{"compound": "ZnZr4S8", "space_group": "R-3m, #166", "method": "r2SCAN meta-GGA", "plasma frequency [eV]": 2.59, "rms Fermi velocity [×10⁵ m/s]": 3.42, "resistivity times mean free path [×10⁻¹⁶ Ω m²]": 26.9, "lowest plasma frequency [eV]": 1.97, "highest plasma frequency [eV]": 2.85, "resistivity times mean free path along best axis [×10⁻¹⁶ Ω m²]": 22.7}